DFT results

Formula, Symmetry, System, Theory, Remark, Result
"(111)-oriented CoSi2 with a bare surface ending in the atomic planes Si, Co, Si", -, "O atom (bonded to N, and to Si of the surface) of intact adsorbed N2O, adsorption density 0.91 nm⁻²", PBEsol ΔSCF on r²SCAN+rVV10 geometries, "its lab check passed, but had no case like this; at best metastable, as a reacted form is lower", oxygen 1s electron binding energy below the Fermi level after calibration against a single experimental peak 531.54 eV
charge-compensated Bi-doped tetragonal Hf0.5Zr0.5O2 (P42/nmc) with Bi on 18.8% of cation sites and vacancies on 4.69% of O sites, -, "cell and ions relaxed to zero stress, single Hf13Zr13Bi6O61 SQS cell", r²SCAN, "the same calculation in r2SCAN+rVV10 missed its lab check; the tetragonal cell is distorted, and is tetragonal only on average", total energy difference with respect to the polar Pca2_1 polymorph -20.0 meV per formula unit
Rh(111) + 12.1 H/nm² (adsorbed on the bare surface), -, 0.75 nm² surface cell, r²SCAN+rVV10, its electronic state is in doubt; r2SCAN+rVV10's magnetism here may be an artefact, "average net charge from Bader analysis per added H atom in the fcc hollow position, coordinated by 3 Rh -0.16 e; ⟨d(H–Rh)⟩ for added H with 3-fold Rh coordination in an fcc hollow 1.832 Å"
diamond-cubic germanium, No. 227, "antimony-vacancy complex, total magnetic moment 1 μB for q = -2 and 0 μB for q = -3", HSE06, less sure for a partly filled level; depends on the cell's size, "generalized coordinate change ΔQ, charge states -2/-3 1.49 amu^½ Å; maximum atomic displacement between charge states -2 and -3 0.06 Å"
Ta, P42/mnm, Cu migration by the interstitial mechanism, optB86b-vdW on r²SCAN geometries, not checked against measurements, "formation energy of the highest transition state for Cu migration, referenced to bulk Cu 3.29 eV"
reaction Co(Me-amd)2* → Co(Me-amd)* + Me-amd* on Co/Si-terminated CoSi(100), -, "Me-amd: N,N'-dimethylacetamidinate", RPBE//rev-vdW-DF2, this method puts whole depositions too far uphill, reaction energy for separately adsorbed reactants and products -0.32 eV
TiN(001)/a-Al2O3/TiN(001) MIM structure with 5.2 added oxygen atoms per nm², -, mean line of the regular Ti atoms inside the electrode in a stack, PBEsol on r²SCAN geometries, "one small model of the interface; the stack has a lower, rebuilt form", SD of the initial-state Ti 2p CLS over atomic sites 0.03 eV
gas-phase elimination of an atomic oxygen anion from RuOF4⁻ to leave RuF4, -, -, ωB97M-V//ωB97X-D3(BJ), "not checked against measurements; unsure, as CCSD(T) disagrees; a ground state's spin is unsure", dissociation energy at 0 K 6.25 eV